Computed values

r2SCAN + spin-orbit coupling run on La2CrN4 (Pnma, No. 62) finished: spin-splitting energy ΔE (VB) = 0.00 meV, linear spin-splitting coefficient for holes = 0.00 eV Å, conduction band spin-splitting energy = 0.00 meV, conduction-band spin-splitting coefficient α = 0.00 eV Å
r2SCAN meta-GGA run on Fe3Ge2 (R-3m) (remark: metallic, and in good metals electrons carry most of the heat) finished: B/G ratio = 1.87, v_l = 5.30 km s⁻¹, transverse acoustic velocity = 2.96 km s⁻¹, average sound velocity = 3.30 km s⁻¹, θ_D = 410 K, minimal lattice thermal conductivity (k_min) = 1.1 W/mK
r2SCAN shifted to the HSE06 gap run on YZnPO (R-3m, No. 166) finished: long-wavelength index of refraction = 2.76, ε_∞ = 7.61, index of refraction n for 589 nm light = 2.99, long-wavelength Δn = 0.024, birefringence at 589 nm = 0.001, photon energy hν at the 1 per micron onset of direct absorption = 2.70 eV
r2SCAN meta-GGA run on HfO2 (P21212) finished: energy spacing of the two uppermost valence bands = 0.01 eV
r2SCAN meta-GGA run on W2Co3Pt4 (C2/m) finished: μ_0M = 0.021 T, spin polarization of the density of states at the Fermi level = -48 %
r2SCAN shifted to the HSE06 gap run on Zn4Se3S (P-43m, No. 215) finished: long-wavelength index of refraction = 2.42, ε_∞ = 5.85, index of refraction n for 589 nm light = 2.56, photon energy hν at the 1 per micron onset of direct absorption = 2.61 eV, theoretical onset energy in excess of the band gap E_g = 0.02 eV, photon energy hν at the 10 per micron onset of direct absorption = 3.89 eV
r2SCAN meta-GGA run on Sc4ZrCu (P4/mmm, No. 123) finished: ρλ figure of merit along the worst transport axis = 25.5 ×10⁻¹⁶ Ω m²
r2SCAN+U+rVV10 shifted to the HSE06 gap run on KCo2SbCl8 (R-3) finished: ordinary refractive index at 589 nm = 1.99, n (E ∥ c, λ = 589 nm) = 2.02
r2SCAN meta-GGA run on V6FePt (Amm2, No. 38) finished: unsigned on-site spin magnetic moment (Fe, w/ SOC) = 2.57 μB, total m_s (with SOC) = 1.36 μB per formula unit
r2SCAN+rVV10 run on Rb2Ce3S6 (C2/m, No. 12) finished: mean Rb Bader volume = 29.1 Å³, mean Ce Bader volume = 19.8 Å³, mean S Bader volume = 35.1 Å³
r2SCAN shifted to the HSE06 gap run on Ca2TaN3 (Cmce, No. 64) finished: photon energy hν at the 1 per micron onset of direct absorption = 2.99 eV, theoretical onset energy in excess of the band gap E_g = 0.03 eV, photon energy hν at the 10 per micron onset of direct absorption = 3.92 eV, coefficient of direct absorption for 589 nm light = 0.00 per μm, photovoltaic efficiency limit of a 0.5 μm film from direct optical transitions = 4.6 %
r2SCAN meta-GGA run on Ti4Au3Al2 (C2/m, No. 12) finished: plasma frequency ω_p = 2.62 eV, Fermi velocity v_F (rms) = 2.86 ×10⁵ m/s, product of electrical resistivity ρ and carrier mean free path λ = 21.8 ×10⁻¹⁶ Ω m², ħω_p,min = 2.07 eV, ω_p,max = 2.92 eV, ρλ product along the best axis = 17.1 ×10⁻¹⁶ Ω m²
r2SCAN meta-GGA run on V6Mo5Sb (Immm, No. 71) finished: Fermi-level DOS including spin-orbit effects = 0.60 per eV per atom
r2SCAN+rVV10 shifted to the HSE06 gap run on Na3CuSe2 (R-3c, No. 167) finished: photon energy hν at the 1 per micron onset of direct absorption = 3.92 eV, theoretical onset energy in excess of the band gap E_g = 1.03 eV, photon energy hν at the 10 per micron onset of direct absorption = 4.23 eV, coefficient of direct absorption for 589 nm light = 0.00 per μm, photovoltaic efficiency limit of a 0.5 μm film from direct optical transitions = 0.2 %
r2SCAN meta-GGA run on MoO3 (P63) finished: formation energy relative to the convex hull = 52 meV/atom, atomization energy per atom = 5.56 eV/atom, density ρ = 4.89 g/cm^3; vs expt.: MoO3 (rhombic, Pnma): cohesive energy = 5.5367 eV per atom (0 K), density = 4.7 g/cm³
r2SCAN meta-GGA run on Zn5Al (Amm2, No. 38) finished: hyperbolic bandwidth = 0.00 eV, average interband dielectric loss factor ε″ over the 800–2500 nm band = 45